Computed values

When the Y8ZnAl2 (100) surface (C2/m, monoclinic) (slab thickness = 8.8 Å) is calculated with MS-PBEl, the DOS within ~0.2 eV of EF is 0.956 states/eV per atom. We ran MS0 on the Mg3Hf2 (11-20) surface (R-3m, rhombohedral) (slab thickness = 7.9 Å) (remark: doubtful: it includes the strain energy of another functional's geometry) and found that its surface energy σ is 1.3 J m⁻².